crystal & space group & method & remark & result \\
\hline
NaGdHgF6 & P3 & r²SCAN with spin–orbit coupling & - & orbital moments (spins along c, Gd) 0.013 μB; orbital moments (spins along a, Gd) 0.013 μB \\
InBi4 & C2/m & r²SCAN+rVV10 & - & elastic constant (C44) 2.6 GPa; elastic constant (C15) -1.0 GPa; elastic constant (C25) 0.4 GPa \\
Ba2Au2In & P4/mbm & DFT (r2SCAN) & - & field gradient's asymmetry (Ba) 0.13; field gradient Vzz (Au) 26.4 ×10²¹ V/m²; field gradient's asymmetry (Au) 0.39 \\
Cr2MnAl & Immm & DFT (r2SCAN) & elastically unstable & elastic constant (C11) 144 GPa \\
As2Se3 & P-3m1 & r²SCAN with spin–orbit coupling & The undoped crystal's own electrons and holes change the coefficient by 10 μV/K or more up to 10¹⁸ per cm³ at 600 K and up to 10¹⁹ at 900 K, and the second set's often at heavier doping and lower temperature too. Those values, of which some even have their sign reversed, hang on the gap, and on giving electrons and holes the same relaxation time. r2SCAN usually makes a gap too narrow. HSE06 gives these bands a gap of 0.83 eV & undoped conductivity over relaxation time (a, 300 K) 3.1e-05 ×10¹⁸ per Ω m s; undoped conductivity over relaxation time (c, 300 K) 1.2e-05 ×10¹⁸ per Ω m s \\
Ni7Ge4 & Imm2 & DFT (r2SCAN) & - & width of hyperbolic range 0.00 eV \\
C15 HfV2 & Fd-3m & r²SCAN0 & - & energy of formation -0.3 eV/atom \\
ZnCo4O8 & C2/m & r²SCAN+U & - & electrons per atom (filled shells, Zn 3d) 9.9; band centre from the valence band top (filled shells, Zn 3d) -4.95 eV; electrons per atom (filled shells, Co 3d) 7.0; band centre from the valence band top (filled shells, Co 3d) -2.93 eV; electrons per atom (filled shells, O 2p) 4.9; band centre from the valence band top (filled shells, O 2p) -3.37 eV \\